DFT results

Within PBE, Al3AsSb2 (P3m1) is found to have a hole mass (harmonic mean over directions) of 0.220 m_e.

Within WC, rhombohedral Al$_2$InGaO$_6$ (No. 146) (remark: doubtful) is found to have a hole mass (harmonic mean over directions) of 1.605 m_e.

Within PBE, orthorhombic Ta$_3$VO$_{10}$ (No. 38) (remark: doubtful) is found to have a hole mass (harmonic mean over directions) of 7.369 m_e.

CsSnClI2 (Pmmm) was studied in revPBE, where its hole mass (harmonic mean over directions) equals 0.459 m_e.

orthorhombic Pb$_3$ZrTi$_2$O$_9$ (No. 35) (shear strain of +2.25% between the [010] and [100] directions) was studied in r2SCAN+rVV10 (remark: doubtful), where its hole mass (harmonic mean over directions) equals 0.582 m_e.

Within LDA, monoclinic SnPI (No. 8) (shear strain of +2.25% between the [010] and [001] directions) is found to have a hole mass (harmonic mean over directions) of 0.613 m_e.

rhombohedral Al$_2$AsP (No. 160) was studied in PBE+D3(BJ), where its hole mass (harmonic mean over directions) equals 0.287 m_e.

Within PBEsol, tetragonal GeZrSi$_2$O$_8$ (No. 119) is found to have a hole mass (harmonic mean over directions) of 1.978 m_e.

Within mBJ, orthorhombic LuScAl$_2$O$_6$ (No. 44) (remark: doubtful) is found to have a hole mass (harmonic mean over directions) of 1.732 m_e.

ZrTiO4 (P2/c) (-1% biaxial strain in the (010) plane) was studied in PBE (remark: doubtful), where its hole mass (harmonic mean over directions) equals 1.694 m_e.

tetragonal WMoO$_6$ (No. 85) was studied in RPBE (remark: doubtful), where its hole mass (harmonic mean over directions) equals 3.044 m_e.

Within PBEsol, monoclinic Pb$_4$SSe$_2$Te (No. 12) (ε = +2% along [010], all other strain components zero) (remark: doubtful: the gap is so narrow that the bands may be inverted) is found to have a hole mass (harmonic mean over directions) of 0.118 m_e.

Pb2SnMg2S5 (R3m) was studied in LDA (remark: doubtful: the gap is so narrow that the bands may be inverted), where its hole mass (harmonic mean over directions) equals 0.252 m_e.

monoclinic Hf$_3$Zr$_2$S$_{10}$ (No. 12) (ε = +2% along [010], all other strain components zero) was studied in PBE, where its hole mass (harmonic mean over directions) equals 0.713 m_e.

monoclinic In$_3$AlN$_4$ (No. 6) (ε$_{biax}$ = -1.5% in the (100) plane) was studied in optB88-vdW, where its hole mass (harmonic mean over directions) equals 0.184 m_e.

Within PBE, trigonal zinc silicon nitride (No. 156) is found to have a hole mass (harmonic mean over directions) of 0.576 m_e, a shear modulus (Hill average) of 91.44 GPa, a Young's modulus (Hill average) of 231.9 GPa, an elastic constant C11 of 299.4 GPa and an elastic constant C12 of 113.2 GPa.

Within r2SCAN, an atomically thin sheet of cadmium iodide (remark: doubtful) is found to have a hole mass (harmonic mean over directions) of 0.719 m_e.

monoclinic In$_2$GaAlO$_6$ (No. 8) (uniaxially strained by +2.25% along [010]) was studied in LDA (remark: doubtful), where its hole mass (harmonic mean over directions) equals 2.215 m_e.

Within PBEsol, monoclinic PbZnS$_2$ (No. 8) (ε$_{biax}$ = -1.5% in the (010) plane) is found to have a hole mass (harmonic mean over directions) of 0.384 m_e, an energy relative to the unstrained cell of 2.643 meV/atom and a mean in-plane stress, positive in tension of -0.836 GPa.

Within r2SCAN+rVV10, cubic boron arsenide (No. 216) is found to have a hole mass (harmonic mean over directions) of 0.218 m_e.

orthorhombic cadmium titanate (No. 74) was studied in LDA, where its hole mass (harmonic mean over directions) equals 1.693 m_e.

Within GFN1-xTB (tight binding), cubic SnSi$_3$C$_4$ (No. 215) (uniaxially strained by +0.8% along [111]) (remark: doubtful) is found to have a hole mass (harmonic mean over directions) of 1.028 m_e.

tetragonal tin(IV) fluoride (No. 139) was studied in LDA, where its hole mass (harmonic mean over directions) equals 2.824 m_e.

Within r2SCAN, monoclinic potassium tetrafluorocuprate(II) (No. 14) (remark: doubtful) is found to have a hole mass (harmonic mean over directions) of 7.173 m_e.

Within PBEsol, trigonal Li$_2$RhAlO$_4$ (No. 164) (remark: doubtful) is found to have a hole mass (harmonic mean over directions) of 5.567 m_e.

tetragonal PbSrTi$_2$O$_6$ (No. 99) (at the lattice parameters of BaSrTi$_2$O$_6$) was studied in PBEsol, where its hole mass (harmonic mean over directions) equals 1.508 m_e.

Within LDA, tetragonal Sn$_5$MgO$_6$ (No. 99) (ε$_{biax}$ = +1.5% in the (001) plane) is found to have a hole mass (harmonic mean over directions) of 1.668 m_e, an energy relative to the unstrained cell of 3.978 meV/atom and a mean in-plane stress, positive in tension of 2.508 GPa.

tetragonal BaZnPF (No. 129) was studied in PBE+D3, where its hole mass (harmonic mean over directions) equals 0.476 m_e.

TaVO5 (Cm) (+1.5% uniaxial strain along [100]) was studied in PBEsol, where its hole mass (harmonic mean over directions) equals 2.229 m_e, its energy relative to the unstrained cell equals 1.760 meV/atom and its uniaxial stress, positive in tension equals 2.982 GPa.

tetragonal CaCdHg$_6$S$_8$ (No. 111) (under an applied pressure of 8 GPa) was studied in PBEsol, where its hole mass (harmonic mean over directions) equals 0.244 m_e.

An atomically thin sheet of SnYSbTe$_4$ was studied in PBE, where its hole mass (harmonic mean over directions) equals 0.219 m_e.

Within PBE, monoclinic HfTi$_3$O$_8$ (No. 8) (remark: doubtful) is found to have a hole mass (harmonic mean over directions) of 7.001 m_e.